Computed values

BaZn2O3 [Immm] / r2SCAN meta-GGA / cell parameter a: 3.531 Å / unit-cell parameter b: 4.310 Å / cell length c: 10.47 Å
La2GaAl7 [P-4m2], Tl substituting for Al (site 3 of 5), 2.86% Tl / DFT (PBEsol) / DOS near EF (about ±0.4 eV): 0.479 states/eV per atom